{"formula": "low-density a-InGaZnO4 model with ρ = 4.75 g·cm⁻³", "case": "O atom (bonded to 2 In and 2 Ga at 1.88 to 2.39 Å), melt-quench model no. 7, without defects", "xc": "r2SCAN", "remark": "such values missed their lab check; a learned potential made the glass", "NQCC C_Q for ¹⁷O [MHz]": 3.58, "asymmetry parameter η of the electric field gradient tensor": 0.05}